Computed values

With DFT-HSE06, we obtain for a substitutional yttrium impurity at the hafnium site neighboring a substitutional magnesium impurity at the hafnium site in monoclinic HfO2 (q = 0, S = 1/2, approximately C1 symmetry) a sum of Hf atomic spin populations of -0.02 electrons, a sum of Mg atomic spin populations of 0.00 electrons, a sum of O atomic spin populations of 1.01 electrons and a sum of Y atomic spin populations of 0.00 electrons.

Calculations on a vacancy on the oxygen sublattice neighboring a substitutional scandium impurity at the hafnium site in ZrHfO4 [Pc] (polar orthorhombic, layer-by-layer Hf/Zr ordering on (001), defect charge 0, total spin 1/2, O site (nearest neighbors: 2 Hf + 1 Zr, avg. 2.11 Å), defect point group ≈ C1) with DD-PBE0 on HSE06 geometries yield a sum of Hf atomic spin populations of 0.17 electrons, a sum of O atomic spin populations of 0.35 electrons, a sum of Sc atomic spin populations of 0.20 electrons and a sum of Zr atomic spin populations of 0.28 electrons.

Calculations on Hf on Si's site next to a vacancy of N in β-Si3N4 [P63/m] (charge -2, spin 1/2, on the N site with 3 Si at a mean 1.74 Å, about Cs symmetry) with PBEsol on HSE06 geometries yield a sum of Hf atomic spin populations of 0.42 electrons, a sum of N atomic spin populations of 0.26 electrons and a sum of Si atomic spin populations of 0.32 electrons.